Computed values

## PbZrTa2Se8 in Cm, no. 8
DFT-PBEsol results
mean distance from the Zr site to its 5 nearest neighbours: 2.601 Å